Computed values

r2SCAN gives rock salt-type AlN:In,Y (12.5% In, 12.5% Y, relative to all cations) (zero pressure, one Al36In6Y6N48 SQS) (remark: not checked against measurements) a lattice constant a of 4.276 Å.

LDA gives TiO2 in the rutile structure with Ti partially replaced by Al and Mo (2 and 1, respectively, in 16 formula units) (lowest-energy configuration found, zero stress, Fmm2, ideal rutile axes a ≤ b) (remark: not checked against measurements) an a of 4.541 Å, a lattice constant b of 4.541 Å, a cell parameter along the c axis of 2.906 Å, a volume per formula unit of 29.96 Å^3 and a maximum deviation of the cell angles from 90° of 0.4 degrees.

r²SCAN+rVV10 predicts that (Li, P) co-doped layered hexagonal GaN with 4.17% Li and 4.17% P on the cation sites, layers held flat (zero pressure, one Ga44Li2P2N48 SQS) (remark: not checked against measurements) has a lattice constant a of 3.275 Å and a unit-cell edge c of 4.760 Å.

r2SCAN gives Pca2₁ HfO2 with 6.25% Mg on cation sites, compensated by vacancies on 3.12% of O sites ((001) growth plane, -2% biaxial strain, disorder represented by a single quasi-random Hf30Mg2O62 supercell) (remark: not checked against measurements) a lattice constant a of 5.116 Å, a b of 4.934 Å and a unit-cell edge c of 5.137 Å.

Experimentally, BaSnO3 (Pm-3m) has a = 4.115 Å (cubic perovskite). PBEsol gives BaSnO3 in Pm-3m (perovskite type, cubic phase) an a of 4.122 Å.

PBEsol gives rock-salt MgO co-substituted on the Mg site by 1 Al and 1 Li in 16 formula units (lowest-energy config. found, stress = 0, SG I4/mmm, pseudocubic a ≤ b ≤ c) (remark: not checked against measurements) an a of 4.185 Å, a lattice constant b of 4.185 Å, a cell parameter along the c axis of 4.198 Å and a volume per formula unit of 18.38 Å^3.

LDA gives w-AlN with 25% of the cation sites occupied by Mg and 25% by Zr (dopants in every other c-plane only) (Al24Mg12Zr12N48 cell at its equilibrium lattice parameters) (remark: not checked against measurements) a lattice constant a of 3.283 Å and a unit-cell edge c of 5.096 Å.

r2SCAN gives Ca/Sn co-substituted wurtzite AlN with cation-site fractions of 25% Ca and 25% Sn (zero pressure, one Al24Ca12Sn12N48 SQS) (remark: not checked against measurements) a lattice constant a of 3.377 Å and a unit-cell edge c of 5.328 Å.